Calculations on Sc substituting for Ga in GaS (space group R-3m) (1 in 14) with r2SCAN+D3(BJ) yield an energy of substitution of -1.35 eV.
With DFT (PBEsol), we obtain for Ti substituting for Nb in Nb3Sb2Te5 (space group I-43m) (1 in 12) a calculated max. energy gap near EF of 0.775 eV and a calculated HOMO-LUMO energy gap ΔEHL of 0.000 eV.
Calculations on the (101) surface of Y5PdIn4 (space group P4/mmm) (13.8 Å film) with optB88-vdW (remark: doubtful: it includes the strain energy of another functional's geometry) yield a γ_surf of 1.31 J m⁻².
With r2SCAN meta-GGA, we obtain for BaPt₃ (10-10) (space group R-3m, rhombohedral) (5.2 Å film) an average nearest-neighbor distance ⟨dNN⟩ of 2.675 Å, a slab thickness between the outermost nuclei of 4.795 Å and a shortest nearest-neighbor distance of 2.519 Å.
With vdW-DF2, we obtain for a sheet of Ge2ZrF8 (space group C2/m) (1 layer) an effective mass of electrons of 1.61 m_0.
Calculations on the point defect Zn_{Al} (next to 3 Cu and 3 Pt) in Pt₂NiCuAl₆ (space group P3m1, trigonal) (1 in 24) with r2SCAN+SOC yield a near-Fermi-level density of states (DOS, window half-width ≈ 0.4 eV) of 0.196 states/eV per atom.
With BLYP, we obtain for Ag₃Al (space group P-6m2, hexagonal) (remark: doubtful) a Fermi velocity averaged over the Fermi surface of 11.47 10⁵ m/s.
Calculations on YTlSeTe (space group P-6m2, hexagonal) with WC yield a reciprocal of the direction-averaged inverse hole effective mass of 0.240 m_0.
Calculations on Ti₉Al₄Ga₂ (space group Cm, monoclinic) with PET-OMat-S (machine-learned potential) yield a polycrystalline transverse sound velocity of 3.032 km/s and an elastic Debye temperature θD of 398.2 K.
With DFT (PBEsol), we obtain for W substituting for Zr in ZrTi4Co (space group P4/mmm) (1 in 4) an a-axis length of 2.944 Å, a c of 10.94 Å, an average distance from the dopant site to its 12 nearest neighbors of 2.953 Å and a relative variation of the volume per atom of -2.082 %.
Calculations on the neutral point defect Cᵢ in Ru₅Rh (space group R32, rhombohedral) (24-atom cell) with r2SCAN+SOC yield a near-Fermi-level density of states (DOS, window half-width ≈ 0.4 eV) of 0.855 states/eV per atom.
Calculations on the neutral point defect Va_{C} in Ta₂AlC (space group R3m, rhombohedral) (28-atom cell, from the pure elements) with SevenNet-l3i5 (machine-learned potential) yield a defect formation enthalpy ΔHf of 1.59 eV.
With PBEsol+DMFT, we obtain for Ag₂MnCl₅ (space group P1, triclinic) a largest paramagnetic-state d-shell local moment at long times of 4.034 μB and a max. d-shell μ_inst of 4.124 μB.
With r2SCAN meta-GGA, we obtain for the point defect C_{B} (next to 4 As) in B₄PAs₂Sb (space group R3m, rhombohedral) (1 in 16) an a-axis length of 3.424 Å, a c of 33.49 Å, an average distance from the dopant site to its 4 nearest neighbors of 2.092 Å and a relative variation of the volume per atom of -0.581 %.
With DFT (PBEsol), we obtain for La₃IrPt₂ (100) (space group C2/m, monoclinic) (13.7 Å film) a work function φ of 3.22 eV.
Calculations on Ge substituting for Fe in tetragonal Fe2B (space group I4/mcm) (1 in 16) with HISS yield a near-Fermi-level density of states (DOS, window half-width ≈ 0.4 eV) of 0.223 states/eV per atom, a spin polarization P close to the Fermi level of -12.28 %, a net spin magnetic moment per cell of 39.61 μB and a max. atomic spin moment ms of 2.978 μB.
Calculations on Y4AgZn (space group P4/mmm) with DFT (PBEsol) yield a formation energy of -0.20 eV per atom.
Calculations on the point defect Au_{Hg} in K₂HgGeI₆ (space group R3, rhombohedral) (1 in 4) with DFT (PBEsol) yield an energy of substitution of 1.10 eV.
With HSE06 hybrid DFT, we obtain for Ga₂AsSb (100) (space group Pmn2₁, orthorhombic) (8.3 Å film) a γ_surf of 0.54 J m⁻².
With DFT (PBEsol), we obtain for Mg2CdY3PtCu2 (space group Amm2) an average volume per atom of 20.7 Å³/atom.
Calculations on La4GeBiTe2 (space group P2/m) with HSE06 hybrid DFT yield a near-Fermi-level density of states (DOS, window half-width ≈ 0.4 eV) of 0.279 states/eV per atom.
With r2SCAN meta-GGA, we obtain for the point defect In_{Cd} (site 5 of 5) in Cd₅Zn₅S₈Te₂ (space group P1, triclinic) (1 in 10) an a-axis length of 4.104 Å, a lattice parameter b of 8.193 Å, a c of 14.72 Å, an average distance from the dopant site to its 4 nearest neighbors of 2.588 Å and a relative variation of the volume per atom of 0.801 %.
With HSE06 hybrid DFT, we obtain for WMoGeSi₃ (010) (space group Cmcm, orthorhombic) (7.9 Å film) a calculated bandgap energy of 0.00 eV.
Calculations on In₂Ga₃As₂Sb₃ (100) (space group Imm2, orthorhombic) (6.5 Å film) with HSE06 hybrid DFT yield a calculated smallest direct gap of 0.708 eV.
Calculations on the point defect Ti_{Hf} in HfNb₂P (space group Cmcm, orthorhombic) (1 in 6) with MS-PBEl (remark: doubtful: it includes the strain energy of another functional's geometry) yield an energy of substitution of 0.33 eV.
Calculations on YPt₂GaGe (space group P4/nmm, tetragonal) with r2SCAN meta-GGA yield a formation energy of -1.02 eV per atom.
With WC, we obtain for NbTi₂Si₂C₅ (space group P3m1, trigonal) a near-Fermi-level density of states (DOS, window half-width ≈ 0.4 eV) of 0.315 states/eV per atom.
With r2SCAN+D3(BJ)-ATM, we obtain for YInV2O8 (space group I-4m2) an average volume per atom of 12.7 Å³/atom.
With HISS, we obtain for a nanosheet of VSe₂ (space group R3m, rhombohedral) (3 layers) a net magnetic moment μ of 0.33 Bohr magnetons per atom.
With DFT (PBEsol), we obtain for Ca2SiTe2Se2 (space group Cmmm) a density of 4.128 g cm⁻³, an average nearest-neighbor distance ⟨dNN⟩ of 2.714 Å, an a-axis length of 9.559 Å, a lattice parameter b of 11.26 Å, a c of 3.896 Å and a mean nearest-neighbor distance dNN(Se) of 2.592 Å.
With r2SCAN meta-GGA, we obtain for the (001) surface of CoNiSi (space group Pnma) (3.5 Å film) a net magnetic moment μ of 0.72 Bohr magnetons per atom.
Calculations on a neutral Sb vacancy in Co4SnSb12 (space group Im-3) (34-atom cell) with rMGGAC yield a near-Fermi-level density of states (DOS, window half-width ≈ 0.4 eV) of 0.203 states/eV per atom.